Computed values

compound & space group & method & remark & N(E) within ~0.2 eV of EF [states/eV per atom] \\
\hline
theta-CuAl2 & I4/mcm & hybrid DFT (HSE06) & doubtful: the k-mesh, or the interpolation on it, may be too coarse & 0.280 \\